Computed values

reaction Ni(iPr-amd)2* → Ni(CH3CH(CH3)NC(CH2)NCH(CH3)CH3)(iPr-amd)* + H* on Ni/Si-terminated NiSi(111) precovered with 2.6 Si per nm², 1.54 nm² cell, iPr-amd: N,N'-diisopropylacetamidinate by RPBE//rev-vdW-DF2 (remark: the surface itself rearranges; the layer rearranges into a higher form than its reference, and a lower one may exist) → transition-state energy relative to the adsorbed reactant 2.47 eV
reaction CCC* → C2* + C* on Si-terminated TiSi(210) (axes b < c < a) by r2SCAN+rVV10//rev-vdW-DF2 (remark: the same calculation in rev-vdW-DF2 missed its lab check; the surface itself rearranges) → transition-state energy relative to the adsorbed reactant 2.12 eV
reaction Pt(CH3)2(cod)* → Pt(cyclo[CH2CH2CHCHCH2CHCHCH])(CH3)2* + H* on Si-terminated PtSi(011) (axes b < a < c), cod: 1,5-cyclooctadiene by rev-vdW-DF2 (remark: this method missed its lab check; it probably has a faster way to split) → transition-state energy relative to the adsorbed reactant 1.35 eV, transition-state energy relative to the gas-phase reactant -0.68 eV
SiI3CH2CHCH2* → SiI2CH2CHCH2* + I* on the Si-terminated CoSi2(111) surface by r2SCAN+rVV10//rev-vdW-DF2 (remark: the same calculation in rev-vdW-DF2 missed its lab check) → transition-state energy relative to the adsorbed reactant 0.52 eV, transition-state energy relative to the gas-phase reactant -0.72 eV
reaction Ni(dmap)2* → Ni(CH3N(CH3)CH2C(CH3)O)(dmap)* + H* on Ni-terminated δ-Ni2Si(100) (axes b < a < c), dmap: 1-dimethylamino-2-propoxide by rev-vdW-DF2 (remark: this method missed its lab check; the barrier may be too low, as DFT didn't follow the whole path) → transition-state energy relative to the adsorbed reactant 1.15 eV, transition-state energy relative to the gas-phase reactant -1.49 eV
the reaction Ir(acac)2* → Ir(CH3C(O)CC(CH3)O)(acac)* + H* on Ir(211), acac: acetylacetonate by optB88-vdW//rev-vdW-DF2 (remark: the same calculation in rev-vdW-DF2 missed its lab check) → transition-state energy relative to the adsorbed reactant 0.82 eV
the reaction Al(C2H5)F2* → Al(C2H5)F* + F* on Al-terminated Al3Ta(110) by optB88-vdW//rev-vdW-DF2 (remark: the same calculation in rev-vdW-DF2 missed its lab check; the top lies below the separated reactants or products) → transition-state energy relative to the adsorbed reactant 0.68 eV, transition-state energy relative to the gas-phase reactant -1.52 eV
reaction MeCpH* → (MeCp)* + H* on Ru(0001), MeCpH: 1-methylcyclopentadiene by optB88-vdW//rev-vdW-DF2 (remark: the same calculation in rev-vdW-DF2 missed its lab check) → transition-state energy relative to the adsorbed reactant 0.32 eV, transition-state energy relative to the gas-phase reactant -1.94 eV
CH3C(CH)NCHCHN(ads) → CH3C(C)NCHCHN(ads) + H(ads) on NiAl(110) with mixed Al/Ni termination by optB88-vdW//rev-vdW-DF2 (remark: the same calculation in rev-vdW-DF2 missed its lab check) → transition-state energy relative to the adsorbed reactant 0.85 eV
reaction MoCp(CO)2* → Mo(CO)2* + (Cp)* on Mo(111) by optB88-vdW//rev-vdW-DF2 (remark: the same calculation in rev-vdW-DF2 missed its lab check; DFT didn't follow the whole path) → transition-state energy relative to the adsorbed reactant 1.18 eV
reaction CH2NH* → CH2* + NH* on Si/Ti-terminated C54-TiSi2(131) (axes a < b < c) by optB88-vdW//rev-vdW-DF2 (remark: the same calculation in rev-vdW-DF2 missed its lab check) → transition-state energy relative to the adsorbed reactant 1.09 eV, transition-state energy relative to the gas-phase reactant -1.15 eV
reaction W(CH3C(CH2)(CH3)N)((CH3)3CN)* → W((CH3)3CN)* + CH3C(CH2)(CH3)N* on Si-terminated tetragonal WSi2(112) by optB88-vdW//rev-vdW-DF2 (remark: the same calculation in rev-vdW-DF2 missed its lab check; the saddle has no imaginary mode on a rigid slab) → transition-state energy relative to the adsorbed reactant 1.69 eV